Simulation summary

HSE06 gives BrH₂I₃Tl₂ [Fmm2] (remark: doubtful: it includes the strain energy of another functional's geometry) an energy of mixing from TlHBr2 and TlHI2 in the I4/mcm structure of -2.167 meV/atom.